formula; symmetry; case; functional; result; expt.
tetragonal La2C; P4/mmm, #123; -; HSE; "density of states within about 0.2 eV of the Fermi level 0.587 states/eV per atom; mean Fermi velocity 3.968 10⁵ m/s"; -
orthorhombic Ti6O; Cmmm, #65; -; HSE; density of states within about 0.2 eV of the Fermi level 0.483 states/eV per atom; -
tetragonal YZr2Rh; P4mm, #99; -; SCAN; "density of states within about 0.2 eV of the Fermi level 1.159 states/eV per atom; mean Fermi velocity 2.642 10⁵ m/s"; -
tetragonal SiP; I4mm, #107; -; HISS; "density of states within about 0.2 eV of the Fermi level 0.155 states/eV per atom; mean Fermi velocity 17.77 10⁵ m/s"; -
tetragonal Mg3Zn2In; P4/mmm, #123; -; r²SCAN; "density of states within about 0.2 eV of the Fermi level 0.329 states/eV per atom; Drude plasma energy (mean over directions) 8.938 eV; Drude plasma energy (in the basal plane) 8.803 eV; Drude plasma energy (along c) 9.201 eV; resistivity times mean free path, ρλ (mean over directions) 8.639 10⁻¹⁶ Ω m²; resistivity times mean free path, ρλ (in the basal plane) 8.961 10⁻¹⁶ Ω m²"; -
monoclinic HfMo2TiN2; Pm, #6; keeping the HfZr2TiN2 lattice; vdW-DF-cx; density of states within about 0.2 eV of the Fermi level 0.706 states/eV per atom; -
rhombohedral Si3C; R3m, #160; at a pressure of 2.5 GPa; HSE03; density of states within about 0.2 eV of the Fermi level 0.143 states/eV per atom; -
MnP-type NiSi; Pnma; -3% uniaxial strain along [001], other dimensions held; r2SCAN+rVV10; "density of states within about 0.2 eV of the Fermi level 0.227 states/eV per atom; energy relative to the unstrained cell 8.830 meV/atom; uniaxial stress, positive in tension -8.325 GPa"; -
cubic Fe2NiSi; F-43m, #216; -; r²SCAN; "density of states within about 0.2 eV of the Fermi level 0.434 states/eV per atom; mean Fermi velocity 4.949 10⁵ m/s; spin polarisation near the Fermi level -19.65 %; largest spin moment on one atom 2.922 μB"; -
tetragonal AgAu5In2; I4/mmm, #139; -; r²SCAN; density of states within about 0.2 eV of the Fermi level 0.285 states/eV per atom; -
L12 MnNi3; Pm-3m; -1.6% biaxial strain in the (001) plane; r2SCAN+SOC; "density of states within about 0.2 eV of the Fermi level 0.512 states/eV per atom; largest spin moment on one atom 3.598 μB; largest orbital moment on one atom, in size 0.031 μB"; unstrained MnNi3 (Pm-3m): ordered moment 3.2 μB (for Mn, ordered alloy)
trigonal BaNiBiO6; P312, #149; -; r2SCAN+rVV10; "density of states within about 0.2 eV of the Fermi level 0.830 states/eV per atom; spin polarisation near the Fermi level -97.00 %; largest spin moment on one atom 0.156 μB"; -
orthorhombic NbWMo4; Cmmm, #65; -; TM; density of states within about 0.2 eV of the Fermi level 0.498 states/eV per atom; -
Sc3C; R-3m; -; GGA-PBEsol; "density of states within about 0.2 eV of the Fermi level 1.262 states/eV per atom; mean Fermi velocity 1.476 10⁵ m/s; shear modulus (Hill average) 25.43 GPa; Young's modulus (Hill average) 68.29 GPa; elastic constant C11 152.1 GPa; elastic constant C12 55.97 GPa"; -
rhombohedral TaNbCo3Cu; R3m, #160; -1.5% (0001) biaxial strain; r2SCAN+SOC; "density of states within about 0.2 eV of the Fermi level 1.083 states/eV per atom; energy relative to the unstrained cell 8.264 meV/atom; mean in-plane stress, positive in tension -7.293 GPa"; -
trigonal InAuNiSn; P3m1, #156; -; r²SCAN; "density of states within about 0.2 eV of the Fermi level 0.482 states/eV per atom; mean Fermi velocity 7.926 10⁵ m/s; Drude plasma energy (mean over directions) 7.003 eV; Drude plasma energy (in the basal plane) 7.798 eV; Drude plasma energy (along c) 5.053 eV; resistivity times mean free path, ρλ (mean over directions) 9.347 10⁻¹⁶ Ω m²"; -